DFT results

compound; space group; case; theory; substitution energy [eV]
Zr3NbN4; #166; molybdenum replacing niobium (MoNb), 1 out of 4; PET-MAD-S 1.6 (machine-learned potential); 1.92